Computed values

Ti3InN in Pm-3m (-2.4% uniaxial strain along [001]) was studied in LDA, where its volume equals 14.0 Å^3/atom.
Within PBEsol, PbZn₂O₃ in Immm (pressure: 10 GPa) is found to have a volume of 11.7 Å^3/atom.